First-principles data

According to HSE06 hybrid DFT, the (110) surface plane of ZnAl$_3$ (P4/mmm) (10.0 Å thin film) (remark: doubtful) has an electronic density of states near the Fermi level (within about 0.2 eV) of 0.280 states/eV per atom.